crystal  system  method  remark  shift in the gas-referenced energy maximum of the proposed path relative to the clean surface [eV]
reaction IrCl(CO)3* → IrCl(CO)2* + CO* on Si-terminated IrSi(011) (axes b < a < c) precovered with 7.6 I per nm²  1.57 nm² cell  RPBE//rev-vdW-DF2  no saddle was found on the path; it binds differently on the clean surface  2.57